the aqueous equilibrium [MoO2Cl2(OH)(H2O)]⁻ ⇌ [MoO3Cl2(H2O)]²⁻ + H⁺ by ωB97M-V/SMD//B3LYP-D4 with no outer waters and a literature proton hydration energy (remark: this method missed its lab check; the method's mean absolute error on like measurements is 4.1 log units) => −log K_a at 25 °C 5.9, standard reaction Gibbs energy at 25 °C 33.5 kJ/mol